{"formula": "AgAu₇Zn₈", "sg": "Pm-3m, cubic", "xc": "PBEsol", "remark": "doubtful: it includes the strain energy of another functional's geometry", "AgZn–AuZn mixing energy (Pm-3m endmembers as reference) [meV/atom]": -2.817}